Calculated properties

Crystal & System & Theory & Remark & Log10 of the forward rate constant in s⁻¹ (200 °C) & Log10 of the forward rate constant in s⁻¹ (300 °C) & Log10 of the forward rate constant in s⁻¹ (400 °C) & Log10 of the backward rate constant in s⁻¹ (300 °C, per site at unit coverages) \\
\hline
the reaction CCHCCHC* → CCHC* + CHC* on Ru(0001) precovered with 9.8 O per nm² & 1.02 nm² cell & harmonic transition-state theory on optB88-vdW//rev-vdW-DF2 & the same calculation in rev-vdW-DF2 missed its lab check on clean surfaces' barriers; the layer rearranges into a higher form than its reference, and a lower one may exist; no saddle was found on the path & -5.1 & -1.7 & 0.6 & 3.2 \\